Simulation summary

Task: estimate the r2SCAN+rVV10 result for the band of the rock of CH3 bonded to Si (mixed with the antisymmetric Si-C stretch of CH3 bonded to Si; the 2nd highest in wavenumber of 3 such; 2 modes per cell) at the reacting site before the step O-SiMe3* + HfCl4 → O-HfCl3* + SiMe3Cl (earlier: SiMe3(NMe2) binds at O-H and loses NMe2 as HNMe2) on α-cristobalite SiO2(101) surface with 4.9 single silanol groups per nm² (A_cell = 1.6 nm²) (remark: such values missed their lab check in r2SCAN+rVV10).
Answer: harmonic vibrational frequency of the band's lowest mode 758 cm^-1 and highest harmonic frequency in the band 768 cm^-1